Simulation summary

At the DFT-r2SCAN level, the (10-11) surface of KSbO3 in R-3 (4.5 Å film) shows an electron affinity χ of 2.75 eV.
According to DFT (LDA), V substituting for W (next to 3 S and 3 Se) in Nb2W2S5Se3 in P3m1 (25% V) has an average DOS within approximately ±0.4 eV of the Fermi level of 0.452 states/eV per atom, a near-E_F spin polarization of -2.70 %, a M_tot per cell of 0.611 μB and a largest single-site spin moment (m_max) of 0.546 μB.
According to DFT-PBE, Ba2NbRuO6 in Fm-3m has a largest single-site spin moment (m_max) of 0.602 μB.
At the DFT-PBEsol level, a slab cut parallel to the (100) plane of PdNi (~13 Å thick ({111} of the parent cubic lattice), outermost Pd replaced by Au) shows a magnetic moment per atom of 0.45 μ_B/atom.